Task: estimate the MS0 result for the (110) surface of AuCu3 (space group Pmmm) (8.6 Å film) (remark: doubtful: it includes the strain energy of another functional's geometry).
Answer: γ_surf 1.3 J m-2

Task: estimate the GGA-PBEsol result for a Br atom occupying an I lattice site (Br_{I}) (site 2 of 2) in digallium tetraiodide (space group C2, no. 5) (1 in every 16 substituted).
Answer: substitutional energy -0.4 eV

Q: What does MS-B86bl give for Ta2NbVN4 (space group P-6m2) (remark: doubtful: it includes the strain energy of another functional's geometry)?
A: The E_f is -1.0 eV per atom.

Q: What does GGA-PBEsol give for the (110) surface of Sc3Cu2 (space group P4/mmm, no. 123) (9.1 Å thick layer)?
A: The DOS within ~0.2 eV of EF is 1.174 states/eV per atom.

Q: What does HSE give for the (100) surface of MgSc2Au2 (space group P4/mbm, no. 127) (7.6 Å thick layer)?
A: The calculated Eg is 0.0 eV.

Q: What does HSE give for Cd5STe4 (space group Cm, no. 8)?
A: The calculated largest Eg near the Fermi energy is 1.399 eV and the calculated energy of the lowest unoccupied state relative to the highest occupied state is 1.399 eV.

Q: What does HISS+SOC give for SrAgBiSe3 (space group P21/m)?
A: The calculated minimum direct band gap is 1.127 eV and the harmonic average of the effective mass of holes over crystal directions is 0.816 mₑ.

Q: What does MACE-MPA-0 (machine-learned potential) give for Hf2ZrC3 (space group I4/mmm, no. 139)?
A: The volume per atom is 13 Å³/atom.

Task: estimate the rMGGAC result for the neutral Rh vacancy (V_{Rh}) in Mg2ZrRh (space group F-43m, no. 216) (32-atom host supercell).
Answer: DOS within ~0.4 eV of EF 0.704 states/eV per atom

Task: estimate the r²SCAN+SOC result for GeSi6C (space group R3m).
Answer: DOS within ~0.2 eV of EF 0.036 states/eV per atom

Task: estimate the DFT-LDA result for Zr3S2Te4 (space group P3m1) (remark: doubtful).
Answer: DOS within ~0.4 eV of EF 0.334 states/eV per atom

Task: estimate the GGA-PBEsol result for TaNbPd12Zn2 (space group I4/mmm, no. 139).
Answer: volume per atom 15 Å³/atom

Task: estimate the GGA-PBEsol result for the (010) surface of AuCu4 (space group Immm, no. 71) (3.5 Å thick layer).
Answer: E_vac − EF 4.6 eV

Q: What does r²SCAN give for WPtAu (space group P4/nmm, no. 129)?
A: The cell parameter a is 2.793 Å, the lattice parameter c is 12.46 Å, the D_calc is 19.68 g cm⁻³, the mean nearest-neighbor separation is 2.734 Å and the smallest interatomic separation is 2.705 Å.

Q: What does DD-r²SCANH give for MoSTe (space group Pnma, no. 62)?
A: The calculated largest Eg near the Fermi energy is 1.234 eV and the calculated energy of the lowest unoccupied state relative to the highest occupied state is 1.234 eV.

Task: estimate the HSE result for the (100) surface of Li2RaSiS4 (space group I-42m) (9.9 Å film).
Answer: calculated Eg 3.6 eV

Task: estimate the optB88-vdW result for the (100) surface of Zr3TiN4 (space group I4/mmm, no. 139) (6.7 Å thick layer) (remark: doubtful: it includes the strain energy of another functional's geometry).
Answer: γ_surf 1.7 J m-2

Q: What does GGA-PBEsol give for Cd2SnS2Se (space group P3m1, no. 156)?
A: The E_f is -0.5 eV per atom.

Q: What does GGA-PBEsol give for a neutral As interstitial in In3PAs2 (space group P-3m1) (24-atom cell) (remark: doubtful: a label or description may not fit the structure that was computed)?
A: The DOS within ~0.4 eV of EF is 0.383 states/eV per atom.

Task: estimate the AM05 result for Sc3Cu2Zn (space group P4/mmm, no. 123).
Answer: E_f -0.3 eV per atom

Q: What does PET-OMat-S (machine-learned potential) give for the (001) surface of NbNiSi (space group Pnma, no. 62) (3.5 Å thick layer)?
A: The γ_surf is 2.3 J m-2.

Q: What does GGA-PBEsol give for the neutral O self-interstitial (O_{i}) in YAuO2 (space group P6_3/mmc, no. 194) (vs. pure elements, 32 atoms/cell)?
A: The ΔEf is -0.2 eV.

Q: What does r²SCAN+D3(BJ) give for Ga3AlSe2S2 (space group Cm, no. 8) (remark: doubtful)?
A: The electron effective mass m* is 0.51 mₑ.

Task: estimate the HSE06+D3(BJ) result for Bi3SbSe4Cl4 (space group Cm, no. 8).
Answer: incompressibility 24 GPa